## aminated m-HfO₂(001) with 3.8 bridging NH₂/nm² and 3.8 bridging OH/nm², reaction O-H* + MoCl5 → O-MoCl4* + HCl, 1.06 nm² cell
r2SCAN+rVV10 results
remark: the slab has a lower form
interatomic distance across the newly formed Mo–O bond in the relaxed product: 1.90 Å

## hydroxylated rutile SnO2(110), with 4.7 terminal OH and 4.7 bridging OH per nm², reaction O-H* + MoOCl4 → O-MoOCl3* + HCl, 1.29 nm² cell
r2SCAN+rVV10 results
remark: other bonds change too; sensitive to the slab's thickness
interatomic distance across the newly formed Mo–O bond in the relaxed product: 1.77 Å

## 4H-SiC(0001), with one OH on each top Si atom, reaction Mo(PhEt)2 → Mo(PhEt)* + PhEt (Mo(PhEt)2 = bis(ethylbenzene)molybdenum), 0.98 nm² cell
r2SCAN+rVV10 results
remark: on the hexagonally stacked one of this polytype's two terraces
interatomic distance across the newly formed Mo–O bond in the relaxed product: 2.26 Å

## Si₀.₅Ge₀.₅(100):OH,H with OH on Si and H on Ge in each dimer, alternating sides along the row, reaction O-H* + MoO2Cl2 → O-MoO2Cl* + HCl, 1.22 nm² cell
r2SCAN+rVV10 results
remark: one random arrangement of the alloy
interatomic distance across the newly formed Mo–O bond in the relaxed product: 1.84 Å